Computed values

formula; case; method; remark; result
SiMe3(NEt2) adsorbed on hydroxylated anatase TiO2(001), with 4.7 terminal OH per nm²; intact molecule, surface coverage 0.78 nm^-2; RPBE-D3//r2SCAN+rVV10; "not checked against measurements; the real surface's reconstruction is left out; at best metastable, as a reacted form is lower in r2SCAN+rVV10"; adsorption energy, defined as E(adsorbate/surface) − E(surface) − E(free adsorbate) -0.85 eV
SiMeCl3 adsorbed on a free monolayer of MoS2; intact molecule, surface coverage 0.72 nm^-2; r2SCAN+rVV10; not checked against measurements; adsorption energy, defined as E(adsorbate/surface) − E(surface) − E(free adsorbate) -0.37 eV
AlEt3 adsorbed on bare monoclinic ZrO2(-111); intact molecule, surface coverage 0.75 nm^-2; rev-vdW-DF2//r2SCAN+rVV10; "not checked against measurements; counts from the monomer, though the vapour can be largely dimers"; adsorption energy, defined as E(adsorbate/surface) − E(surface) − E(free adsorbate) -2.18 eV
atomic N adsorbed on bare wurtzite ZnO(10-10); coverage 0.75 per nm²; RPBE-D3//r2SCAN+rVV10; "not checked against measurements; a bond of the surface opens"; "adsorption energy, defined as E(adsorbate/surface) − E(surface) − E(free adsorbate) -2.30 eV; E(adsorbate/surface) − E(surface) − ½E(N2) 2.75 eV"
TaCl5 adsorbed on Si0.5Ge0.5(100) terminated by OH at every dimer Si and H at every dimer Ge, on alternating sides of the row; intact molecule, surface coverage 0.82 nm^-2; r2SCAN+rVV10; "not checked against measurements; one random arrangement of the alloy"; adsorption energy, defined as E(adsorbate/surface) − E(surface) − E(free adsorbate) -1.37 eV
C6H6* on γ-TiAl(110) with Al termination; -; RPBE//rev-vdW-DF2; the same calculation in rev-vdW-DF2 missed its lab check; "energy of adsorption (negative = exothermic) 0.19 eV; formation energy relative to CH4(g) and H2(g) 7.19 eV"
SiCl4 adsorbate on Si(111) with a complete Si–Cl termination layer; intact molecule, surface coverage 0.87 nm^-2; RPA@PBEsol//r2SCAN+rVV10; not checked against measurements; adsorption energy, defined as E(adsorbate/surface) − E(surface) − E(free adsorbate) -0.25 eV
atomic I adsorbed on Ru/Si-terminated CsCl-type RuSi(110); -; RPBE//rev-vdW-DF2; the same calculation in rev-vdW-DF2 missed its lab check; "energy of adsorption (negative = exothermic) -2.12 eV; formation energy relative to HI(g) and H2(g) -1.08 eV"